First-principles data

According to WC, Zn₇MgGe₄ (P4̄3m, No. 215) (remark: doubtful: the cell and its end members may not have kept one structure) has an E_mix (ref. Mg₂Ge and Zn₂Ge, both Fm3̄m) of 1.388 meV per atom.

According to SevenNet-0+D3(BJ) (machine-learned potential), BaSeSO₆ (R3, No. 146) has an elastic stiffness c44 of 3.75 GPa, an ω_max(Γ) of the simulation cell of 1162 cm⁻¹, an E_mix (ref. BaS₂O₆ and BaSe₂O₆, both R3) of 0.854 meV per atom, a Poisson's ratio (Voigt–Reuss–Hill average) of 0.327, a longitudinal wave velocity of the polycrystalline aggregate of 2.266 km s⁻¹ and a transverse acoustic velocity v_T in polycrystalline form of 1.149 km s⁻¹.

According to LDA, V2SnPtS8 (P3m1) has a largest local spin magnetic moment μ_spin of 1.304 μB.

According to HISS, YSc2C2 (P-3m1) has a volume per atom of 18 A^3/atom.

According to r²SCAN+D3(BJ), SrAgSi3 (I4mm) (-1.2% biaxial strain in the (110) plane) has a near-Fermi-level density of states (DOS, window half-width ≈ 0.2 eV) of 0.223 states/eV per atom, a strain energy of 2.208 meV per atom and an average in-plane stress (σ_xx + σ_yy)/2 (tensile > 0) of -1.573 GPa.

At the BEEF-vdW level, NiCoF₂Br₂ (Pm, No. 6) shows a volume per atom of 20 A^3/atom.

According to r²SCAN, ZnLiKSe₂ (I4̄m2, No. 119) has a calculated direct gap E_g,dir of 2.471 eV.

According to WC, Cd₂La₃ (I4/mmm, No. 139) has a near-Fermi-level density of states (DOS, window half-width ≈ 0.4 eV) of 1.074 states/eV per atom.

According to r²SCAN+D4, La4O (Pm-3m) (-2.4% biaxial strain in the (110) plane) has a near-Fermi-level density of states (DOS, window half-width ≈ 0.2 eV) of 1.028 states/eV per atom, a strain energy of 10.44 meV per atom and an average in-plane stress (σ_xx + σ_yy)/2 (tensile > 0) of -2.549 GPa.

According to HISS, Cd₃MgS₄ (R3m, No. 160) has a calculated direct gap E_g,dir of 2.954 eV.

At the HSE03+SOC level, K5AuO2Se (P4/mmm) shows a m_e* of 0.89 mₑ.

At the vdW-DF2 level, TiLi₂F₆ (Fm3̄m, No. 225) (remark: doubtful) shows a m_e* of 6.97 mₑ.

According to SCAN+rVV10, Ni₂TaGe₃ (P4/mmm, No. 123) has a near-Fermi-level density of states (DOS, window half-width ≈ 0.4 eV) of 0.516 states/eV per atom.

According to rev-vdW-DF2, AuTa₂ (I4/mcm, No. 140) has a near-Fermi-level density of states (DOS, window half-width ≈ 0.2 eV) of 0.742 states/eV per atom.

At the r²SCAN level, LuO2 (C2/m) shows a static ε_r of 11.

At the PBEsol level, Al₃Ni₄Nb₂Ge₃ (I4/mmm, No. 139) (at 10 GPa) shows a volume per atom of 13 A^3/atom.